Computed values

pristine Ir(111), surface Ir atom (bonded to 9 Ir, and to N of the adsorbate; 0.1 Å above the adsorbate-free surface's top heavy atom; one of 2 alike) beside the adsorbed product of the step Ti(NMe2)4 → Ti(NMe2)3* + NMe2*, surface coverage 0.98 nm⁻²; r2SCAN on r2SCAN+rVV10 geometries (remark: the product may have lower forms); ground-state Bader charge of Ir 0.08 e; Bader atomic charge q(Ir) in the core-hole final state, hole charge counted -0.07 e; max–min spread in initial-state Ir 4f7/2 chemical shifts among like atoms 0.13 eV
an extra Ir atom in amorphous TiO2, charge +3, mean over cells; r2SCAN meta-GGA (remark: a learned potential made the glass); Bader charge of Ir in the initial-state minimum before the hop 1.54 e; total magnetic moment in the initial state of migration 0.0 Bohr magnetons; nearest-neighbour distance of Ir in the initial state of migration 1.99 angstrom; strain energy of the amorphous host at the initial state of the hop 3.87 eV